Calculated properties

Formula & Space group & System & Theory & Remark & Result \\
\hline
monoclinic bismuth selenide & No. 11 & - & r²SCAN+rVV10 & - & Bi RMS displacement per axis at 298 K 0.120 Å; Se RMS displacement per axis at 298 K 0.114 Å \\
SiO$_2$ (101) [I$\bar{4}$2d] with a ScPd$_3$ (111) [Pm$\bar{3}$m] overlayer & - & - & r²SCAN+rVV10 & - & interface dipole (ID) -0.92 eV \\
orthorhombic PdPt$_2$B & No. 63 & - & r²SCAN & - & spectral width of the hyperbolic regime 0.00 eV \\
monoclinic Sr$_2$Bi$_2$O$_5$ & No. 11 & Bi-on-Sr antisite defect, crystallographic site 2e at (0.11, 0.25, 0.15), synthesis conditions most favoring the defect & r²SCAN with HSE06 band edges & further charges may be stable & formation energy for E$_F$ in the middle of the band gap 0.23 eV \\
orthorhombic LaIrPtIn$_5$ & No. 44 & - & r²SCAN & - & Ir quadrupolar coupling constant C$_Q$ (absolute value) 95.4 MHz; highest nuclear quadrupole resonance frequency of iridium 48.5 MHz; principal EFG component V$_{zz}$ at the Pt site 5.02 ×10²¹ V/m²; asymmetry parameter of the electric field gradient at Pt 0.21 \\
Na3Ca3OsO8 & R-3m & - & r²SCAN & - & ⟨q$_{Bader}$⟩(Na) 0.87 e; ⟨q$_{Bader}$⟩(Ca) 1.55 e; ⟨q$_{Bader}$⟩(Os) 2.71 e; ⟨q$_{Bader}$⟩(O) -1.25 e \\
orthorhombic BiW$_4$O$_{12}$ & No. 69 & - & r²SCAN+U & - & Bi 6s PDOS per atom integrated over occupied states 1.8; mean energy of the filled bismuth 6s states measured from the Fermi level -10.44 eV; Bi 6p PDOS per atom integrated over occupied states 1.1; mean energy of the filled bismuth 6p states measured from the Fermi level -6.57 eV; W 5d PDOS per atom integrated over occupied states 3.2; mean energy of the filled tungsten 5d states measured from the Fermi level -5.97 eV \\
orthorhombic Ag$_2$HgSnSe$_2$S$_2$ & No. 42 & - & r²SCAN+rVV10 & - & asymmetry parameter of the electric field gradient at Sn 0.73 \\
tetragonal VNi$_9$Cu$_2$ & No. 123 & - & r²SCAN+SOC & - & MAE density 0.050 MJ/m³; E$_{MAE}$ 0.010 meV per magnetic atom \\
Sr2FeOsO6 & Fm-3m & - & r²SCAN+SOC & - & orbital moment μ$_L$ of Os for spins parallel to the c axis -0.099 Bohr magnetons; orbital moment μ$_L$ of O for spins parallel to the c axis -0.011 Bohr magnetons; local orbital moment on Fe for spin quantisation along the a axis 0.028 Bohr magnetons; local orbital moment on Os for spin quantisation along the a axis -0.081 Bohr magnetons; local orbital moment on O for spin quantisation along the a axis 0.017 Bohr magnetons \\
tetragonal BaLaGa & No. 129 & - & r²SCAN+rVV10 & - & ⟨q$_{Bader}$⟩(Ba) 0.71 e; ⟨q$_{Bader}$⟩(La) 0.83 e; ⟨q$_{Bader}$⟩(Ga) -1.54 e \\
tetragonal Ti$_2$PdPtCu$_2$Ga$_2$ & No. 115 & - & r²SCAN & - & principal EFG component V$_{zz}$ at the Pt site -0.98 ×10²¹ V/m²; asymmetry parameter of the electric field gradient at Pt 0.00 \\
amorphous In$_{11}$Se$_{50}$Te$_{39}$ & - & - & r²SCAN & - & static relative permittivity 23.187 \\
AlInAs$_2$ (001) [P$\bar{4}$m2] [zincblende (100)] with a CaH$_2$ (001) [Pnma] overlayer & - & - & r²SCAN+rVV10 & - & work of separation W$_{sep}$ 1.36 J m⁻²; d$_{min}$ (film–substrate) 1.71 Å; interface dipole (ID) -2.04 eV \\
monoclinic KCu$_3$Te$_2$ & No. 12 & Zn substituting for Cu, 4i Wyckoff site with reduced coordinates (0.09, 0, 0.41) & HSE & - & ε(+1/0) − E$_v$ 0.76 eV; E$_c$ − ε(+1/0) 0.59 eV; ε(0/-1) − E$_v$ 0.97 eV; E$_c$ − ε(0/-1) 0.39 eV \\
CsNaOs2O8 & P-3m1 & - & r²SCAN & - & principal EFG component V$_{zz}$ at the Os site 27.0 ×10²¹ V/m²; asymmetry parameter of the electric field gradient at Os 0.13; Os quadrupolar coupling constant C$_Q$ (absolute value) 562 MHz; highest nuclear quadrupole resonance frequency of osmium 282 MHz \\
NiP2S6 & C2 & - & r²SCAN+rVV10 & - & Ni RMS displacement per axis at 298 K 0.090 Å; P RMS displacement per axis at 298 K 0.095 Å; S RMS displacement per axis at 298 K 0.110 Å \\
tetragonal Ba$_3$SrAm$_2$Ir$_2$O$_{12}$ & No. 81 & - & r²SCAN & - & Ir quadrupolar coupling constant C$_Q$ (absolute value) 75.3 MHz; highest nuclear quadrupole resonance frequency of iridium 40.2 MHz \\
orthorhombic Zr$_3$NiIr$_2$Ga$_2$Al & No. 38 & - & r²SCAN & - & Ir quadrupolar coupling constant C$_Q$ (absolute value) 837 MHz; highest nuclear quadrupole resonance frequency of iridium 420 MHz \\
Fe4Pd3Pt & Pmma & - & r²SCAN+SOC & - & MAE density 0.11 MJ/m³; E$_{MAE}$ 0.018 meV per magnetic atom; magnetic anisotropy field H$_K$ 0.18 T; magnetic hardness parameter 0.25; theoretical maximum energy product 186 kJ/m³ \\
hexagonal YCo$_3$B$_2$ & No. 191 & - & r²SCAN+SOC & - & orbital moment μ$_L$ of Y for spins parallel to the c axis -0.001 Bohr magnetons; orbital moment μ$_L$ of Co for spins parallel to the c axis 0.021 Bohr magnetons; Y orbital moment for magnetization along [120] -0.002 Bohr magnetons \\
LaCeAg2O2Se2 & P4mm & - & r²SCAN shifted to the HSE06 gap & - & calculated absorption onset relative to the band gap 0.88 eV; direct absorption onset at α = 10 μm⁻¹ 4.32 eV; direct optical absorption coefficient α at λ = 589 nm 0.00 per μm; ideal solar conversion efficiency of a 0.5 micron thick PV cell without phonon-assisted absorption 6.3 % \\
monoclinic Rb$_6$Cl$_5$ & No. 12 & - & r²SCAN+rVV10 & - & CBM effective mass 1.50 m_e \\
Rb3U2TiTe6 & C2/m & - & HSE & - & calculated smallest direct band-gap energy E$_g$,dir 0.77 eV \\